compound	case	theory	remark	result
slab model of the orthorhombic Pca21 ZrO<sub>2</sub> (011) surface (free-standing, 8 cation layers)	P along [001], double-sided H<sub>2</sub>O adsorption (2 per face) with 1 H⁺ removed at P+ and re-adsorbed at P−, all per 38 Å² cell	r²SCAN on r²SCAN+rVV10 geometries	not checked against measurements; rough, as the bare film leaves this phase	reaction energy per cell of the bare film taking up H<sub>2</sub>O (negative when exothermic) -4.921 eV
slab model of the orthorhombic Pca21 HfO<sub>2</sub> (011) surface (free-standing, 8 cation layers)	P along [001], double-sided H<sub>2</sub>O adsorption (1 per face) with 1 H⁺ removed at P+ and re-adsorbed at P−, all per 37 Å² cell	r²SCAN on r²SCAN+rVV10 geometries	not checked against measurements; rough, as the bare film leaves this phase	reaction energy per cell of the bare film taking up H<sub>2</sub>O (negative when exothermic) -2.826 eV
a free-standing (011) film of 8 cation layers cut from polar orthorhombic (Pca21) Hf0.5Zr0.5O2	polar axis c, Hf and Zr in alternate planes, with 3 HF taken up on each face per 37 Å² cell	PBEsol on r²SCAN+rVV10 geometries	not checked against measurements; includes the effect of the field from its faces' net charge; rough, as the bare film leaves this phase	binding energy per adsorbed HF relative to the pristine film (negative for favorable binding) -1.558 eV